Calculated properties

| Formula | Symmetry | Functional | Remark | Result |
|---|---|---|---|---|
| monoclinic AcCeNa2Se4 | No. 10 | r2SCAN+rVV10 | - | electron density-of-states effective mass 14 m_0; 300 K effective density of conduction-band states N_C 1.3e+21 cm⁻³; energy difference from the first conduction band to the next with the same spin 0.00 eV; hole DOS effective mass 28 m_0; N_v at 300 K 3.6e+21 cm⁻³; splitting between the top valence band and the next same-spin band 1.42 eV |
| orthorhombic W3Ta3B4 | No. 38 | r²SCAN | metallic, and in good metals electrons carry most of the heat | Pugh's ratio B/G 1.45; longitudinal sound velocity 6.21 km s⁻¹; shear-wave speed c_s 3.72 km s⁻¹; mean sound speed 4.12 km s⁻¹; characteristic Debye temperature Θ 536 K; minimum lattice contribution to the thermal conductivity 1.5 W m-1 K-1 |
| orthorhombic ordered Cs0.5Na0.5Au | No. 62 | r²SCAN | - | average QTAIM atomic volume of Cs 37.9 Å3; average QTAIM atomic volume of Na 10.7 Å3; average QTAIM atomic volume of Au 40.1 Å3 |
| monoclinic C8H17N3O4S2 | No. 4 | HSE06 | - | calculated direct gap E_g^dir 6.26 eV; calculated electronic band gap E_g with SOC included 6.26 eV |
| CuP2 | C2/c | r²SCAN | - | minimum P–P interatomic distance 2.20 Å; nearest-neighbour bond length d(Cu–P) 2.33 Å |
| rhombohedral NpMnZn2O6 | No. 148 | r2SCAN+U | - | nearest-neighbour bond length d(Zn–O) 1.95 Å; nearest-neighbour bond length d(Np–O) 2.09 Å; nearest-neighbour bond length d(Mn–O) 2.14 Å |
| cubic CrCu13Ge3S16 | No. 218 | r²SCAN | - | N(E_F) 0.30 per eV per atom |
| Zn9Mn3(PO4)8 | P-1 | r2SCAN+U | - | magnetic moment per atom 0.10 μ_B/atom |
| orthorhombic Cu4Y3Ge4 | No. 71 | r²SCAN | - | 450 nm reflectance 38 %; 550 nm reflectance 40 %; 633 nm reflectance 48 %; 650 nm reflectance 48 % |
| tetragonal Ta3Ge2 | No. 127 | r²SCAN | - | bare Drude plasma energy 3.98 eV; smallest principal value of unscreened ħω_p 3.08 eV; energy of the lowest plasmon mode 20.82 eV; localised surface plasmon Q factor (−ε_1/ε_2) for 633 nm light 0.03; solar absorptance of an opaque sample 42 %; daylight transmittance of a 10 nm film 23 % |
| cubic PbPdTi | No. 216 | r²SCAN | - | hydrostatic pressure coefficient of the energy gap 3.5 meV/GPa; calculated change in band gap per unit volumetric strain -0.41 eV; calculated a_V (lowest direct gap) -1.84 eV; B 119 GPa |
| monoclinic FeAgCsCl6 | No. 5 | r2SCAN+U+rVV10 shifted to the HSE06 gap | - | calculated blueshift of the absorption onset from the bandgap 0.06 eV; direct absorption onset at α = 10 μm⁻¹ 2.42 eV; 589 nm absorption coefficient due to k-conserving transitions 1.6 per μm; ideal solar conversion efficiency of a 0.5 micron thick PV cell without phonon-assisted absorption 17.8 % |